DFT results

NaNpCO$_{5}$ (Pmn2$_{1}$), $\mathrm{V_{O}}^{0}$ (site 1 of 4), 32-atom simulation cell by DFT (r2SCAN) (remark: doubtful) → calculated largest eigenvalue gap in the neighborhood of the Fermi level 1.649 eV
BiRuF$_{6}$ (R$\bar{3}$) by r2SCAN+D3(BJ)-ATM → calculated largest eigenvalue gap in the neighborhood of the Fermi level 0.784 eV, calculated gap between the highest occupied and lowest unoccupied levels 0.674 eV
Co2AgCu (I4/mmm), (100) surface, 7.1 Å film by HISS (remark: doubtful: the cells may be in different spin or electronic states, so their differences needn't come from the stated change) → largest local spin magnetic moment μ$_{spin}$ 2.400 μB
Ta5Fe (P4/mmm), (110) surface, 9.0 Å film by hybrid DFT (HSE06) → N(E) within ~0.2 eV of E$_{F}$ 0.715 states/eV per atom, near-E$_{F}$ spin polarization -4.45 %, largest local spin magnetic moment μ$_{spin}$ 2.777 μB
RuFeIrSi (F$\bar{4}$3m), (110)-oriented surface, 4.2 Å thick film by DFT (PBEsol) → E$_{vac}$ − E$_{F}$ 4.97 eV
HfPdTe$_{4}$ (P$\bar{3}$m1), $\mathrm{Cl_{Te}}$ (next to 3 Pd), substituted fraction x = 1/16 by MACE-MPA-0 (machine-learned potential) (remark: doubtful: it includes the strain energy of another functional's geometry) → substitution energy -0.29 eV
Ba$_{2}$PN$_{3}$ (Cmcm) by PET-OMat-S (machine-learned potential) (remark: without LO-TO splitting) → top zone-centre optical mode 913 cm⁻¹
SrMgIn$_{2}$Al (I$\bar{4}$m2), $\mathrm{Sr_{In}}^{0}$, 25-atom simulation cell by DFT (PBEsol) → N(E) within ~0.4 eV of E$_{F}$ 0.377 states/eV per atom
Ti$_{6}$Cr$_{2}$C$_{3}$N$_{5}$ (P1) by PBEsol+DMFT → largest paramagnetic-state d-shell local moment at long times 1.532 μB, largest instantaneous d-electron local moment 2.302 μB
Mg$_{2}$PtGaO$_{6}$ (R3) by DFT (PBEsol) → N(E) within ~0.4 eV of E$_{F}$ 0.435 states/eV per atom
Tl$_{4}$InBr$_{5}$ (I4/m), (100)-oriented surface, 5.2 Å thick film by DFT (PBEsol) → electron affinity 2.88 eV
Ga$_{23}$GeSe$_{12}$S$_{12}$ (P31m) by rVV10 (remark: doubtful) → largest local spin magnetic moment μ$_{spin}$ 0.040 μB
K$_{3}$Na$_{3}$Cd$_{3}$Sn$_{2}$PbS$_{12}$ (C2) by DFT (PBEsol) (remark: doubtful: it relaxed to a cell whose proportions differ from the given one's by over 8%) → V/N 26.5 Å³ per atom
L12 VPd$_{3}$, $\mathrm{Ni_{Pd}}$, substituted fraction x = 1/24 by DFT (PBEsol) → N(E) within ~0.4 eV of E$_{F}$ 1.002 states/eV per atom, near-E$_{F}$ spin polarization 76.80 %, cell spin magnetic moment 9.504 μB, largest local spin magnetic moment μ$_{spin}$ 1.393 μB
Ti3Mo4RuN8 (Cm), neutral Ti vacancy (site 2 of 3), 32-atom cell by DFT (r2SCAN) → mean outward relaxation of the nearest neighbours around the defect 0.059 angstrom, maximum host-atom displacement 0.168 angstrom
InGaSeTe (P6$_{3}$mc), atomically thin sheet, layer count 1 by r2SCAN+rVV10 → ΔH$_{f}$ -0.47 eV/atom
Ta$_{3}$MoRh$_{2}$Co$_{2}$ (Fmm2) by PET-OMat-S (machine-learned potential) → V/N 14.8 Å³ per atom
Rh$_{3}$Pt$_{7}$, (100)-oriented film, ~14 Å slab cut parallel to {110} of the cubic parent structure, with Au occupying the outermost Pt sites by DFT (r2SCAN) → E$_{vac}$ − E$_{F}$ 4.87 eV
Ir$_{2}$PdSi$_{2}$ (P4/mbm), (100)-oriented surface, 7.0 Å thick film by HSEsol+SOC → calculated energy band gap 0.00 eV
AlB2PAs2 (Imm2), (100) surface, 8.8 Å film by DFT (r2SCAN) → average nearest-neighbor distance ⟨d$_{NN}$⟩ 2.054 angstrom, extent of the slab's atomic coordinates along the surface normal 7.535 angstrom, shortest interatomic contact 1.920 angstrom
HfZrCuSi$_{4}$ (Cmcm), (001)-oriented surface, 3.7 Å thick film by DFT (r2SCAN) → specific surface energy 1.59 J m-2
Ti3W2Zn (P4/mmm), (110) surface, 9.0 Å film by rev-vdW-DF2 (remark: doubtful: it includes the strain energy of another functional's geometry) → specific surface energy 2.43 J m-2
Ga$_{2}$SeS (P$\bar{3}$m1), atomically thin sheet, layer count 1 by PBEsol+D3(BJ) (remark: doubtful) → ionization potential (IP) 5.86 eV
LiMoOsAl (F-43m), (110) surface, 10.6 Å film by DFT (r2SCAN) → average nearest-neighbor distance ⟨d$_{NN}$⟩ 2.555 angstrom, extent of the slab's atomic coordinates along the surface normal 10.52 angstrom, shortest interatomic contact 2.473 angstrom